Computed values

## ordered KCl₀.₆Br₀.₄ (C2/m)
PBE results
formation energy: -1.94 eV/atom